Computed values

[HSE06 hybrid DFT] Nb6Si5 (C2/c), neutral Si vacancy (next to 8 Nb and 2 Si), 44-atom cell: near-Fermi-level density of states (DOS, window half-width ≈ 0.4 eV) = 0.416 states/eV per atom
[r2SCAN meta-GGA] tetragonal Ta6VRu (I4/mmm), Cu-for-Ru substitution (Cu_Ru), on 1 of 4 sublattice sites: near-Fermi-level density of states (DOS, window half-width ≈ 0.4 eV) = 0.965 states/eV per atom
[HSE06 hybrid DFT] hexagonal Nb3SnS6 (P6322), Sb-for-Nb substitution (SbNb) (site 2 of 2), on 1 of 12 sublattice sites: near-Fermi-level density of states (DOS, window half-width ≈ 0.4 eV) = 0.244 states/eV per atom
[HISS] monoclinic Hf2Ta4C5 (C2/m), N-for-C substitution (NC) (next to 6 Hf), on 1 of 15 sublattice sites: near-Fermi-level density of states (DOS, window half-width ≈ 0.4 eV) = 0.208 states/eV per atom